First-principles data

Within r2SCAN+rVV10, a Ni atom (in C8H17N2Ni; bonded to 2 N, and to 2 O of the surface) of the adsorbed product of the step O-H* + Ni(iPr-amd)2 → O-Ni(iPr-amd)* + HiPr-amd (iPr-amd = N,N'-diisopropylacetamidinato) on α-cristobalite SiO2(101) with 4.9 single silanols per nm² (coverage 0.61 per nm²) (remark: the product may have lower forms) is found to have a minimum Ni–N bond length of 2.01 Å, a d_max(Ni–N) of 2.02 Å, a min. Ni-O bond length (to surface) of 1.85 Å, a d_max(Ni–O_surf) of 2.11 Å and a height relative to the topmost heavy atom of the surface before adsorption of 0.9 Å.